PtS₂Cl₂ [C2/m, No. 12], 2D slab, 3-layer stack
functional: HISS
E_vac − E_VBM: 7.84 eV

PdAgO2 [C2/m], (100) surface, 11.5 Å film
functional: PBEsol
E_vac − E_VBM: 4.38 eV